Calculated properties

[DFT-r2SCAN] Co3GeSi2 in P6/mmm, (20-21) face, spin polarization neglected: workfunction = 4.99 eV
[DFT-r2SCAN] Zr3W2Si3C in P63/mcm, (10-10) face: workfunction = 4.76 eV
[DFT-r2SCAN] tetragonal Fe2B in I4/mcm, (101) face: workfunction = 4.13 eV; vs expt.: Fe2B (I4/mcm): work function 3.3 eV
[DFT-r2SCAN] Lu3HfN4 in R-3m, (01-18) face: workfunction = 1.92 eV
[DFT-r2SCAN] BaPtSb in P-6m2, (11-22) surface: workfunction = 3.45 eV
[r²SCAN+rVV10] K2Y2Se3 in R-3m, (0001) face: workfunction = 2.96 eV
[DFT-r2SCAN] TaW2Pd in P42/mmc, (221) surface: workfunction = 4.18 eV
[r²SCAN+rVV10] Lu4Pd3 in I4/mmm, (110) face: workfunction = 3.44 eV
[r²SCAN+rVV10] MoS3 in P21/m, (100) face: workfunction = 4.55 eV
[DFT-r2SCAN] Co5Ge in P4/mmm, (113) face: workfunction = 4.86 eV
[DFT-r2SCAN] Fe2RhAl2 in I4/mmm, (103) face: workfunction = 4.32 eV
[DFT-r2SCAN] AgNb2Se4 in Pnnm, (010) surface: workfunction = 3.90 eV
[DFT-PBEsol] Co3Ir2Ga4Al2 in P-3m1, (01-13) face, spin polarization neglected: workfunction = 4.77 eV
[r²SCAN+rVV10] RbZr4N5 in R-3m, (0001) face: workfunction = 2.51 eV
[DFT-r2SCAN] MnAuHg in I4mm, (110) face: workfunction = 4.56 eV
[DFT-r2SCAN] ScTiN in F-43m, (100) face: workfunction = 3.05 eV